Computed values

## CrB-type YGe [Cmcm, orthorhombic], relaxed using the r2SCAN functional, c the shortest axis and b the longest
DFT-PBEsol results
product ρλ of resistivity and mean free path (constant mean free path, along a): 65.6 ×10⁻¹⁶ Ω m²
product ρλ of resistivity and mean free path (constant mean free path, along b): 33.1 ×10⁻¹⁶ Ω m²
product ρλ of resistivity and mean free path (constant mean free path, along c): 8.28 ×10⁻¹⁶ Ω m²
product ρλ of resistivity and mean free path (constant mean free path, from the conductivity's mean over directions): 18.1 ×10⁻¹⁶ Ω m²

## Heusler Au₂ZrIn, structure optimized with r2SCAN
hybrid DFT (HSE06) results
product ρλ of resistivity and mean free path (constant mean free path): 14.5 ×10⁻¹⁶ Ω m²

## cubic Laves phase Al₂Lu
TASK results
remark: not checked against measurements
product ρλ of resistivity and mean free path (constant mean free path): 14.3 ×10⁻¹⁶ Ω m²

## PdCu₄ [P4₂/m, tetragonal], structure optimized with r2SCAN
r2SCAN+SOC results
product ρλ of resistivity and mean free path (constant mean free path, along a): 10.7 ×10⁻¹⁶ Ω m²
product ρλ of resistivity and mean free path (constant mean free path, along c): 8.76 ×10⁻¹⁶ Ω m²
product ρλ of resistivity and mean free path (constant mean free path, from the conductivity's mean over directions): 9.95 ×10⁻¹⁶ Ω m²

## D023 Pd₃Tl, structure optimized with r2SCAN
r2SCAN+SOC results
product ρλ of resistivity and mean free path (constant mean free path, along a): 36.4 ×10⁻¹⁶ Ω m²
product ρλ of resistivity and mean free path (constant mean free path, along c): 42.2 ×10⁻¹⁶ Ω m²
product ρλ of resistivity and mean free path (constant mean free path, from the conductivity's mean over directions): 38.1 ×10⁻¹⁶ Ω m²

## BaRu2Ge2 [Fddd], r2SCAN structure, axes a < b < c
DFT (r2SCAN) results
product ρλ of resistivity and mean free path (constant mean free path, along a): 53.8 ×10⁻¹⁶ Ω m²
product ρλ of resistivity and mean free path (constant mean free path, along b): 37.6 ×10⁻¹⁶ Ω m²
product ρλ of resistivity and mean free path (constant mean free path, along c): 95.1 ×10⁻¹⁶ Ω m²
product ρλ of resistivity and mean free path (constant mean free path, from the conductivity's mean over directions): 53.9 ×10⁻¹⁶ Ω m²

## ReGa₃ [P4₂/mnm, tetragonal], structure optimized with r2SCAN
hybrid DFT (HSE06) results
product ρλ of resistivity and mean free path (constant mean free path, along a): 34.8 ×10⁻¹⁶ Ω m²
product ρλ of resistivity and mean free path (constant mean free path, along c): 29.0 ×10⁻¹⁶ Ω m²
product ρλ of resistivity and mean free path (constant mean free path, from the conductivity's mean over directions): 32.7 ×10⁻¹⁶ Ω m²

## Ta₃Be₂ [P4/mbm, tetragonal]
DFT-PBEsol results
remark: not checked against measurements; the phonons aren't converged
product ρλ of resistivity and mean free path (constant mean free path, along a): 11.1 ×10⁻¹⁶ Ω m²
product ρλ of resistivity and mean free path (constant mean free path, along c): 7.03 ×10⁻¹⁶ Ω m²
product ρλ of resistivity and mean free path (constant mean free path, averaged over directions): 9.29 ×10⁻¹⁶ Ω m²